formula & symmetry & system & functional & result \\
\hline
(110) full-Heusler Co$_{2}$FeGe surface & - & 6.0 Å thick & SevenNet-0 (machine-learned potential) & surface formation energy 1.80 J/m^2 \\
SnP & I4mm & - & r2SCAN+D3(BJ) & density of electronic states g(E) within roughly 0.2 eV on either side of the Fermi level 0.233 states/eV per atom; average v$_{F}$ 14.32 10⁵ m/s \\
(101) W$_{2}$B surface & I4/mcm & 3.6 Å thick & r2SCAN & density of electronic states g(E) within roughly 0.2 eV on either side of the Fermi level 0.629 states/eV per atom \\
(11-20) BP surface & R-3m & 6.4 Å thick & HSE06 & ionization potential (IP) 5.66 eV \\